Within scalar-relativistic r²SCAN, a pair of neutral V and Nb atoms in vacuum (lowest unrestricted SCF solution located) is found to have a net number of unpaired spins (0.25 Å apart) of 2, a net number of unpaired spins (0.3 Å apart) of 2, a net number of unpaired spins (0.35 Å apart) of 4, a net number of unpaired spins (0.4 Å apart) of 4, a net number of unpaired spins (0.45 Å apart) of 2 and a net number of unpaired spins (0.5 Å apart) of 0.00.
Within scalar-relativistic r²SCAN, a pair of neutral S and Te atoms in vacuum (lowest unrestricted SCF solution located) is found to have a net number of unpaired spins (1.4 Å apart) of 2, a net number of unpaired spins (1.5 Å apart) of 2, a net number of unpaired spins (1.6 Å apart) of 2, a net number of unpaired spins (1.8 Å apart) of 2, a net number of unpaired spins (2 Å apart) of 2 and a net number of unpaired spins (2.2 Å apart) of 2.
a pair of neutral F and Mn atoms in vacuum (lowest unrestricted SCF solution located) was studied in scalar-relativistic r²SCAN, where its net number of unpaired spins (0.125 Å apart) equals 2, its net number of unpaired spins (0.2 Å apart) equals 2, its net number of unpaired spins (0.25 Å apart) equals 2, its net number of unpaired spins (0.3 Å apart) equals 2, its net number of unpaired spins (0.35 Å apart) equals 2 and its net number of unpaired spins (0.4 Å apart) equals 4.
Within scalar-relativistic MP2, a pair of neutral Be and Pb atoms in vacuum (lowest unrestricted SCF solution located) (remark: unlike r2SCAN's) is found to have a net number of unpaired spins (0.6 Å apart) of 0.00.
a pair of neutral Be and C atoms in vacuum (lowest unrestricted SCF solution located) was studied in scalar-relativistic r²SCAN, where its net number of unpaired spins (1.2 Å apart) equals 2, its net number of unpaired spins (1.3 Å apart) equals 4 and its net number of unpaired spins (1.4 Å apart) equals 4.
a single gas-phase pair of neutral Cl atoms (lowest unrestricted SCF solution located) was studied in scalar-relativistic MP2 (remark: less sure, as one determinant describes the pair poorly; unlike r2SCAN's), where its net number of unpaired spins (0.25 Å apart) equals 0.00 and its net number of unpaired spins (0.3 Å apart) equals 0.00.
Within scalar-relativistic r²SCAN, a pair of neutral Kr and Cs atoms in vacuum (lowest unrestricted SCF solution located) is found to have a net number of unpaired spins (0.7 Å apart) of 1, a net number of unpaired spins (0.8 Å apart) of 1, a net number of unpaired spins (0.9 Å apart) of 1, a net number of unpaired spins (1 Å apart) of 1, a net number of unpaired spins (1.1 Å apart) of 3 and a net number of unpaired spins (1.2 Å apart) of 3.
a pair of neutral Rh and Pd atoms in vacuum (lowest unrestricted SCF solution located) was studied in scalar-relativistic PBE0 (remark: unlike r2SCAN's), where its net number of unpaired spins (0.7 Å apart) equals 3 and its net number of unpaired spins (0.8 Å apart) equals 3.